DFT results

Ba2OsBiO6 (#148), under 6 GPa / GGA-PBEsol (remark: not the ground state) / largest on-site spin moment 1.477 μ_B